Q: What does DFT (r2SCAN) give for an O dopant on a N site in Zr3CN (space group R3c) (1 in 6)?
A: The cell length a is 5.702 Å, the unit-cell parameter c is 15.94 Å, the ⟨dNN⟩ (dopant site, 6-fold coordination) is 2.327 Å and the relative change in volume per atom is -0.059 %.

Q: What does PBE+D3(BJ) give for neutral Sb on the Ga site (site 5 of 5) in InGa5As5Sb (space group P3m1) (36-atom cell)?
A: The theoretical occupied-unoccupied gap is 0.000 eV.

Q: What does LAK give for a two-dimensional crystal of Sb2Te3 (space group R-3m) (3 layers)?
A: The ionization potential (IP) is 4.34 eV.

Q: What does EAM (force field) give for Fe3CoPtNi (11-20) (space group P3m1) (6.0 Å film)?
A: The specific surface energy is 2.12 J m-2.

Q: What does optB88-vdW give for Sn3Si2GeO12 (space group P2)?
A: The hole eff. mass (directional harmonic avg.) is 2.916 mₑ.

When ZrO2 (phase not stated) is measured, the electron affinity is 2.07 eV.
Q: What does HSE06@PBE give for monoclinic ZrO2 (001) (5.2 Å film)?
A: The conduction band minimum below the vacuum level is 2.45 eV.

Q: What does LDA+SOC give for the (010) surface of Ru2Pt (space group Immm) (3.8 Å film)?
A: The density of states within about 0.2 eV of the Fermi energy is 1.830 states/eV per atom.

Task: estimate the optB86b-vdW result for Ag substituting for Co in CoNiAl2 (space group Fm-3m) (1 in 8).
Answer: density of states within about 0.4 eV of the Fermi energy 0.573 states/eV per atom, spin polarization near EF -10.93 %, net spin magnetisation per cell 3.441 μB and maximum spin magnetic moment on a single atom 0.448 μB

Q: What does DFT (r2SCAN) give for a neutral vacancy on the Ag sublattice (next to 8 Ag and 4 Zn) in ordered Mg0.5Zn0.5Ag3 (space group P4/mmm) (32-atom cell)?
A: The density of states within about 0.4 eV of the Fermi energy is 0.281 states/eV per atom.

Q: What does DFT-PBE give for a neutral As vacancy (next to 4 Ga) in InGa2AlAs4 (space group R3m) (32-atom cell, from the pure elements) (remark: doubtful)?
A: The ΔEf is 2.87 eV.

Q: What does PBE+D3(BJ) give for a two-dimensional crystal of AlVSe4 (space group P2/m) (1 layer) (remark: doubtful)?
A: The density of states within about 0.2 eV of the Fermi energy is 0.378 states/eV per atom.

Q: What does DFT-PBEsol give for an O dopant on a N site (next to 3 Hf and 3 Nb) in Hf2Zr2NbN5 (space group R3m) (1 in 20)?
A: The density of states within about 0.4 eV of the Fermi energy is 0.317 states/eV per atom.